Computed values

transition-state theory on r2SCAN+rVV10 (no better than guessing on published processes) predicts that the initial uptake of MoOF4 with no inhibitor on bare Co(0001) versus amorphous SiO2 with 4.1 OH per nm² (precursor at 10 Pa) (remark: this method missed its lab check on sticking probabilities; first steps on ideal surfaces, not a film's selectivity; one patch of a glass that a learned potential made; the slab has a lower form; this approach missed its lab check on selectivity; uptake on Co(0001) may be too high) has a log10 of the uptake selectivity for Co(0001) over SiO2 (ratio of rates) at 250 °C of 0.0.